DFT results

[PBEsol on HSE06 geometries] diamond cubic silicon, defect pair of a substitutional Al impurity and a substitutional Al impurity, charge -1, spin 1/2, about D3d symmetry, nucleus: Si with 4 Si at 2.35 to 2.36 Å, 3.74 Å from the atom with the most spin, mean of 6 alike: net spin on the atom (in its Voronoi cell) = 0.027 electrons
[r2SCAN on HSE06 geometries] 3C-SiC in F-43m, interstitial C, 3C polytype, charge 0, spin 1, about D2d symmetry, nucleus: Si with 4 C at 1.87 to 1.89 Å, 7.33 Å from the atom with the most spin, mean of 8 alike: net spin on the atom (in its Voronoi cell) = 0.002 electrons